Calculated properties

GaInN$_4$Sc$_2$ in #47 | DFT-LDA | calculated gap between filled and empty levels 0.114 eV
Mo$_2$RhV$_3$ in #123, (101) surface, 5.7 Å thick | DFT-LDA | work function 3.57 eV
MnNi2Zn in P4/mmm | r2SCAN meta-GGA | lattice constant a 3.921 Å | lattice constant c 3.101 Å
Au$_2$SnTi in #123, neutral Sn-on-Au antisite defect, 32-atom cell, chemical potentials of the pure elements | OFR2 (remark: doubtful: it includes the strain energy of another functional's geometry) | defect formation energy 0.10 eV
Ag$_3$Au$_4$Pd in #139, (100) surface, 6.1 Å thick | PET-OMat-S (machine-learned potential) | surface energy 0.94 J/m2
CdHgZnSe3 in P3m1 | r2SCAN meta-GGA | lattice constant a 4.232 Å | lattice constant c 20.93 Å
Ni$_2$Ge (dinickel germanide) in #194 | r2SCAN meta-GGA | lattice constant a 3.979 Å | lattice constant c 5.036 Å; vs experiment: a = 3.96 Å (NiAs type)
TlInF3 in C2/m, (010) surface, 6.5 Å film | DFT-LDA (remark: doubtful: it includes the strain energy of another functional's geometry) | surface energy 0.48 J/m2
Cd7Se5Te2 in I-4m2, neutral Se vacancy (site 3 of 3), 28-atom cell, from the pure elements | HSE06 hybrid DFT | defect formation energy 2.70 eV
Sr3Si5 in P31m, neutral Si vacancy (3-fold site), 48-atom cell | r2SCAN meta-GGA | density of states within about 0.4 eV of the Fermi level 0.322 states/eV per atom
CsF$_5$Rb$_4$ in #12 | MACE-MPA-0 (machine-learned potential) | volume 24.4 Å³/atom
Cd7HgSe8 in P3m1 | PBE0 | calculated widest gap near the Fermi level 1.767 eV | calculated gap between filled and empty levels 1.767 eV
K$_2$PbO$_2$ (potassium plumbite) in #2, N incorporated on the O sublattice (site 1 of 4), site fraction 1/16 | r2SCAN+rVV10 (remark: doubtful: it includes the strain energy of another functional's geometry) | substitution energy 4.95 eV
In3AlP2As2 in P3m1, neutral As vacancy (next to 4 In), 32-atom cell | HSE06 hybrid DFT | calculated gap between filled and empty levels 0.000 eV
P$_2$S$_5$ (phosphorus pentasulfide) in #15, Si incorporated on the P sublattice, site fraction 1/8 | r2SCAN+D3(BJ) | lattice constant a 12.15 Å | lattice constant b 6.390 Å | lattice constant c 9.363 Å | mean distance from the doped site to its 4 nearest neighbours 2.135 Å | change in volume per atom 1.440 %
CuLa$_3$N$_3$ in #123, neutral H interstitial, 28-atom cell, chemical potentials of the pure elements | r2SCAN+SOC | defect formation energy -0.29 eV
Hg3ZnSe2Te2 in R3m, (11-20) surface, 4.4 Å film | r2SCAN meta-GGA | mean distance to the nearest neighbour 2.575 Å | distance between the film's outermost nuclei 3.055 Å | shortest distance between two atoms 2.377 Å
Pb$_7$S$_5$SeTe in #8, neutral Cu interstitial, 42-atom cell, chemical potentials of the pure elements | HSE06 hybrid DFT (remark: doubtful: it includes the strain energy of another functional's geometry) | defect formation energy 1.00 eV
IPtSr$_2$, (010) thin film, around 9 Å in thickness, indices relative to the ordered structure's axes, outermost I exchanged for Cl | SOGGA | work function 2.32 eV
rocksalt neptunium monophosphide, Ta incorporated on the Np sublattice, site fraction 1/16 | HSE06 hybrid DFT | density of states within about 0.4 eV of the Fermi level 0.383 states/eV per atom | spin polarisation near the Fermi level 48.51 % | net spin moment of the cell 56.09 μB | largest spin moment on one atom 3.399 μB
purple plague (AuAl2) in Fm-3m, Nb substituting for Au, 1 in 8 | HSE06 hybrid DFT | density of states within about 0.4 eV of the Fermi level 0.250 states/eV per atom
CoCl$_3$ (cobalt(III) chloride) in #162 | HISS | calculated smallest direct gap 3.971 eV
Cu$_2$Pd$_3$V in #123, (110) surface, 11.6 Å thick | r2SCAN meta-GGA | density of states within about 0.2 eV of the Fermi level 0.786 states/eV per atom
orthorhombic calcium titanate, Pb incorporated on the Ti sublattice, site fraction 1/8 | HSE06 hybrid DFT (remark: doubtful: it includes the strain energy of another functional's geometry) | substitution energy 8.41 eV
Cr$_8$Rh in #139, (101) surface, 5.4 Å thick | r2SCAN meta-GGA | surface energy 3.33 J/m2
HfNb2VC4 in I4/mmm, (100) surface, 11.1 Å film | rev-vdW-DF2 | density of states within about 0.2 eV of the Fermi level 0.455 states/eV per atom
hcp silver in #194, In on a lattice site, site fraction 1/36 | GAM (remark: doubtful: it includes the strain energy of another functional's geometry) | substitution energy -0.48 eV
MnGa12 in Im-3, (001) surface, 7.5 Å film | HSE06 hybrid DFT (remark: doubtful) | density of states within about 0.2 eV of the Fermi level 0.314 states/eV per atom
K3ErV2O8 in P-3m1 | PBEsol+U | largest spin moment on one atom 2.947 μB
Mg$_3$Ru$_2$Y$_4$ in #10 | DFT (PBEsol) | elastic Debye temperature 246.9 K
Ba2AgIn2 in C2/m | r2SCAN+D3(BJ) | density of states within about 0.4 eV of the Fermi level 0.525 states/eV per atom
S$_4$SnTi in #14, (010) surface, 9.2 Å thick | DFT-LDA (remark: doubtful: it includes the strain energy of another functional's geometry) | surface energy 0.01 J/m2